crystal & space group & case & method & remark & result \\
\hline
ordered InP$_{0.125}$As$_{0.75}$Sb$_{0.125}$ & Fmm2 & Ge atom occupying an In lattice site (next to 2 As, 1 P and 1 Sb), substituted fraction x = 1/16 & r²SCAN+SOC & - & calculated gap between filled and empty levels 0.000 eV \\
Sc5TiIn6 & Immm & (001) surface, 6.6 Å film & vdW-DF & - & work function 3.31 eV \\
BaMgAg$_{2}$In$_{2}$ & P$\bar{3}$m1 & Pb atom occupying an In lattice site, with 25% lead & M06-SX & - & density of states within about 0.4 eV of the Fermi level 0.347 states/eV per atom \\
KTe$_{3}$O$_{6}$F & R$\bar{3}$ & neutral F vacancy, relative to the pure elements, supercell of 44 atoms & BEEF-vdW & doubtful: it includes the strain energy of another functional's geometry & formation energy 4.40 eV \\
Co$_{2}$Ni$_{3}$ & I4/mmm & - & GGA-PBEsol & doubtful: it relaxed to a cell whose proportions differ from the given one's by over 8% & elastic constant C13 178.5 GPa; elastic constant C33 347.3 GPa; elastic constant C44 164.9 GPa; largest spin moment on one atom 1.704 μB; Poisson's ratio (Hill average) 0.279; longitudinal speed of sound in a polycrystal 6.522 km/s \\
Co4PdNi & Amm2 & (110) surface, 5.4 Å film & r²SCAN & - & density of states within about 0.2 eV of the Fermi level 0.917 states/eV per atom; spin polarisation near the Fermi level -71.78 %; largest spin moment on one atom 2.098 μB \\
LiSn$_{15}$Se$_{16}$ & Im$\bar{3}$m & - & HSE & - & calculated gap between filled and empty levels 0.000 eV \\
Ca$_{2}$CdBi$_{2}$ & Cmc2$_{1}$ & In atom occupying a Cd lattice site, substituted fraction x = 1/6 & r²SCAN & doubtful & substitution energy 0.69 eV \\